DFT results

According to ωB97M-V//ωB97X-D3(BJ), gaseous CoH2(CO)3 (remark: a species has a lower, rearranged form) has a ground-state spin multiplicity (2S+1) of 2.
At the ωB97M-V//ωB97X-D3(BJ) level, gaseous OsO2F (name: fluorodioxoosmium) shows a multiplicity of the electronic ground state of 2.
According to ωB97M-V//ωB97X-D3(BJ), gaseous CrS2 (name: chromium disulfide) (remark: spin-contaminated) has a multiplicity of the electronic ground state of 3.
According to ωB97M-V//ωB97X-D3(BJ), gaseous WF3Cl (name: chlorotrifluorotungsten) (remark: a ground state's spin is unsure) has a multiplicity of the electronic ground state of 1.
At the ωB97M-V//ωB97X-D3(BJ) level, gaseous Ir(CO)(N2)⁺ (cation of: carbonyl(dinitrogen)iridium) shows a multiplicity of the electronic ground state of 3.
According to ωB97M-V//PBE0-D3(BJ), gaseous W(NEtMe)5 has a ground-state spin multiplicity (2S+1) of 2.
At the ωB97M-V//ωB97X-D3(BJ) level, gaseous RuO2Br (name: bromodioxoruthenium) shows a multiplicity of the electronic ground state of 2.
According to ωB97M-V//ωB97X-D3(BJ), gaseous InCl(NEtMe)⁻ (anion of: chloro(ethylmethylamido)indium) has a multiplicity of the electronic ground state of 1.
According to ωB97M-V//PBE0-D3(BJ), gaseous Sn(dmamp)2 (dmamp: 1-dimethylamino-2-methyl-2-propoxo) has a ground-state spin multiplicity (2S+1) of 1.
According to ωB97M-V//ωB97X-D3(BJ), gaseous ReI⁻ (anion of: rhenium monoiodide) has a multiplicity of the electronic ground state of 6.
At the ωB97M-V//ωB97X-D3(BJ) level, gaseous ZrMe3⁺ (cation of: trimethylzirconium) shows a multiplicity of the electronic ground state of 1.
According to ωB97M-V//ωB97X-D3(BJ), gaseous MnBr(CO)3⁺ (cation of: bromotricarbonylmanganese) has a multiplicity of the electronic ground state of 6.